Simulation summary

According to RPBE, Nb3W5 (space group R3m) (slab: large) (remark: −1.96 eV on another face) has a DFT-RPBE adsorption energy E_ads of O of -1.46 eV.
According to RPBE, the (0001) nickel(II) telluride surface (space group R-3m) has a DFT-RPBE adsorption energy E_ads of O of 2.395 eV, an OOH adsorption energy (RPBE) of 4.41 eV and a RPBE ΔΔE_ads (O − OOH) of -2.02 eV.
According to RPBE, the (001) surface of Ca2PdZn2 (space group Immm) (remark: relaxed again to a volume 9% larger than its try's) has a DFT-RPBE adsorption energy E_ads of O of -1.53 eV.
At the RPBE level, the (110) surface of Mo3Al2C (space group P4132) shows a DFT-RPBE adsorption energy E_ads of O of -1.312 eV.
According to RPBE, the (01-18) CN3Ti4 surface (space group R-3m) (slab: large) has a DFT-RPBE adsorption energy E_ads of O of -0.40 eV.
According to RPBE, Ag7AuPd4 (space group P-1) (remark: relaxed again to a volume 9% larger than its try's) has a DFT-RPBE adsorption energy E_ads of O of 1.878 eV, an OOH adsorption energy (RPBE) of 4.15 eV and a RPBE ΔΔE_ads (O − OOH) of -2.27 eV.
According to RPBE, the (11-20) Co3Mn2Si surface (space group P63/mmc) (slab: large) has a DFT-RPBE adsorption energy E_ads of O of -0.689 eV.
According to RPBE, the (100) quadruple perovskite calcium copper ruthenate surface (slab: large) has a DFT-RPBE adsorption energy E_ads of O of 1.346 eV.
According to RPBE, the (114) tetragonal zirconium trialuminide surface has a DFT-RPBE adsorption energy E_ads of O of -1.814 eV.
According to RPBE, the (0001) surface of Pt2Bi3Te (space group P-3m1) (slab: large) has a DFT-RPBE adsorption energy E_ads of O of 1.53 eV.
According to RPBE, the (110) surface of W5Mo4 (space group I4/mmm) has a DFT-RPBE adsorption energy E_ads of O of -1.56 eV, a DFT-RPBE adsorption energy E_ads of C of 1.18 eV and a DFT-RPBE ΔΔE_ads(C − O) of 2.738 eV.
At the RPBE level, the (02-21) surface of CaMg2Ni9 (space group R-3m) shows a DFT-RPBE adsorption energy E_ads of O of -0.98 eV, a CO adsorption energy (RPBE) of -1.98 eV and a RPBE ΔΔE_ads (O − CO) of 1.00 eV.
At the RPBE level, the (010) AlBMo MAB phase surface shows a DFT-RPBE adsorption energy E_ads of O of -1.39 eV, a DFT-RPBE adsorption energy E_ads of C of 1.82 eV and a DFT-RPBE ΔΔE_ads(C − O) of 3.22 eV.
According to RPBE, the (001) Ge2Ru2Y surface (space group I4/mmm) has a DFT-RPBE adsorption energy E_ads of O of -0.467 eV.
At the RPBE level, the (001) Ni9O13Zn2 surface (space group C2/m) shows a DFT-RPBE adsorption energy E_ads of O of 2.74 eV.
According to RPBE, the (10-14) BNZr2 surface (space group R-3m) (slab: large) has a DFT-RPBE adsorption energy E_ads of O of -1.815 eV.